DFT results

melt-quenched amorphous SiNO (atomic ratio Si:N:O = 40:40:20), C$_{i}$, site average | HSE06 (remark: this method failed its lab check in oxides; a learned potential made the glass) | (-/2-) charge transition level above the VBM 3.23 eV | (-/2-) charge transition level below the CBM 1.46 eV | (2+/0) charge transition level above the VBM 1.19 eV | (2+/0) charge transition level below the CBM 3.49 eV | (0/2-) charge transition level above the VBM 3.06 eV | (0/2-) charge transition level below the CBM 1.63 eV
amorphous Hf35Sr23Zr22Al20 oxide | r²SCAN with HSE06's shift (remark: a learned potential made the glass) | computed E$_{Tauc}$ 5.506 eV | index of refraction at 633 nm 1.943
melt-quenched amorphous ZrO (atomic ratio Zr:O = 33.3:66.7), Pb$_{Zr}$, site average | r²SCAN (remark: the same calculation in HSE06 failed its lab check; a learned potential made the glass) | (+/0) charge transition level above the VBM 0.30 eV | (0/-) charge transition level above the VBM 2.22 eV | (-/2-) charge transition level above the VBM 1.71 eV | (0/2-) charge transition level above the VBM 1.97 eV
amorphous Nb2O5, O vacancy, mean over sites | HSE06 (remark: this method missed its lab check; a learned potential made the glass) | E$_{vert}$(+1→+2) referenced to the valence band maximum 2.69 eV | E$_{c}$ − E$_{vert}$(+1→+2) 1.62 eV
melt-quenched amorphous SiC (density 2.539 g/cm³) | r²SCAN+rVV10 (remark: a learned potential made the glass; the glass is under strong stress; this method failed its lab check; its conductivities tend to be low) | κ$_{AF}$ at 100 K 0.514 W m⁻¹ K⁻¹ | κ$_{AF}$ at 150 K 0.814 W m⁻¹ K⁻¹ | κ$_{AF}$ at 200 K 1.03 W m⁻¹ K⁻¹ | κ$_{AF}$ at 250 K 1.17 W m⁻¹ K⁻¹ | κ$_{AF}$ at 400 K 1.39 W m⁻¹ K⁻¹ | κ$_{AF}$ at 500 K 1.45 W m⁻¹ K⁻¹
melt-quenched amorphous Hf-Si-Zr-O-N (cation ratio Hf:Si:Zr = 77:15:8, N/(N+O) = 0.42) | r²SCAN+rVV10 (remark: a learned potential made the glass) | dens. 8.63 g/cm3
amorphous Al78Mg22 oxide | r²SCAN+rVV10 (remark: a learned potential made the glass; this method failed its lab check; its conductivities tend to be low) | κ$_{AF}$ at 100 K 0.591 W m⁻¹ K⁻¹ | κ$_{AF}$ at 150 K 0.934 W m⁻¹ K⁻¹ | κ$_{AF}$ at 200 K 1.19 W m⁻¹ K⁻¹ | κ$_{AF}$ at 250 K 1.38 W m⁻¹ K⁻¹ | κ$_{AF}$ at 400 K 1.68 W m⁻¹ K⁻¹ | κ$_{AF}$ at 500 K 1.78 W m⁻¹ K⁻¹
amorphous Zn57Ga25Sn18 oxide | r²SCAN (remark: a learned potential made the glass) | static dielectric constant 13.040
melt-quenched amorphous Si-O-N (N/(N+O) = 0.17) | r²SCAN+rVV10 (remark: a learned potential made the glass; the cells have voids) | dens. 2.41 g/cm3
melt-quenched amorphous NbTiTaTeO$_{x}$ (Nb:Ti:Ta:Te = 19:12:6:63) | r²SCAN+rVV10 (remark: a learned potential made the glass) | harmonic phonon specific heat at 100 K 0.185 J/g·K | harmonic phonon specific heat at 150 K 0.264 J/g·K | harmonic phonon specific heat at 200 K 0.324 J/g·K | harmonic phonon specific heat at 250 K 0.368 J/g·K | harmonic phonon specific heat at 300 K 0.401 J/g·K | harmonic phonon specific heat at 400 K 0.444 J/g·K
melt-quenched amorphous Al-Hf-O-N (cation ratio Al:Hf = 75:25, N/(N+O) = 0.12) | r²SCAN+rVV10 (remark: a learned potential made the glass) | minimum thermal conductivity at 300 K (Cahill-Pohl model) 1.2 W m⁻¹ K⁻¹ | Cahill minimum lattice thermal conductivity κ$_{min}$ at high temperature 1.5 W m⁻¹ K⁻¹ | longitudinal sound velocity v$_{l}$ 6.60 km s⁻¹ | transverse elastic wave velocity 3.52 km s⁻¹
amorphous Sb60Se20Te20 | r²SCAN with HSE06's shift (remark: a learned potential made the glass; this method failed a lab check: Tauc gap, between like materials) | computed E$_{Tauc}$ 0.486 eV
melt-quenched amorphous In-Ga-Zn-O (cation ratio In:Ga:Zn = 68:21:11) | r²SCAN with HSE06's shift (remark: a learned potential made the glass) | index of refraction at 633 nm 2.096
melt-quenched amorphous ZnGeWInO$_{x}$ (Zn:Ge:W:In = 42:30:20:8) | r²SCAN+rVV10 (remark: a learned potential made the glass) | harmonic phonon specific heat at 500 K 0.488 J/g·K | harmonic phonon specific heat at 600 K 0.506 J/g·K
melt-quenched amorphous SiBYO$_{x}$ (Si:B:Y = 37:34:29) | r²SCAN+rVV10 (remark: a learned potential made the glass) | longitudinal sound velocity v$_{l}$ 5.29 km s⁻¹ | transverse elastic wave velocity 2.96 km s⁻¹
a-Mg–Cu–Au (70 at.% Mg, 28.5 at.% Cu and 1.5 at.% Au) | r²SCAN (remark: a learned potential made the glass) | harmonic phonon specific heat at 500 K 0.638 J/g·K | harmonic phonon specific heat at 600 K 0.643 J/g·K
melt-quenched amorphous Ge–As–Te (22 at.% Ge, 31 at.% As and 47 at.% Te) | r²SCAN+rVV10 (remark: a learned potential made the glass; this method failed its lab check; its conductivities tend to be low) | κ$_{AF}$ at 600 K 0.140 W m⁻¹ K⁻¹
amorphous Fe72B14Co14 | r²SCAN (remark: a learned potential made the glass; this method failed its lab check) | vibrational thermal conductivity at 300 K 0.94 W m⁻¹ K⁻¹
melt-quenched amorphous Sn–Ge–Se (10 at.% Sn, 26 at.% Ge and 64 at.% Se) | r²SCAN+rVV10 (remark: a learned potential made the glass) | dens. 4.50 g/cm3
melt-quenched amorphous Ge–Sb–Te (17 at.% Ge, 17 at.% Sb and 66 at.% Te) | r²SCAN+D3 (remark: a learned potential made the glass) | energy of formation (E$_{form}$) 0.023 eV/atom
amorphous W40Pb36Te24 oxide | r²SCAN+rVV10 (remark: a learned potential made the glass; this method failed its lab check; its conductivities tend to be low) | Allen-Feldman thermal conductivity at 300 K 0.398 W m⁻¹ K⁻¹ | thermal diffusivity α at 300 K 0.202 mm²/s
melt-quenched amorphous Si-O-N (N/(N+O) = 0.25) | r²SCAN+rVV10 (remark: a learned potential made the glass; the cells have voids) | dens. 2.40 g/cm3
a-Fe–Ni–Nb (63 at.% Fe, 23 at.% Ni and 14 at.% Nb) | r²SCAN (remark: a learned potential made the glass; some cells are partly ordered) | harmonic phonon specific heat at 500 K 0.393 J/g·K | harmonic phonon specific heat at 600 K 0.396 J/g·K
a-Fe–Ta–Nb–P (56 at.% Fe, 19 at.% Ta, 8 at.% Nb and 17 at.% P) | r²SCAN (remark: a learned potential made the glass) | mass density ρ$_{m}$ 9.719 g/cm3 | CN_avg 12.22 | mean bond distance 2.668 Å | formation energy relative to the pure elements -0.137 eV/atom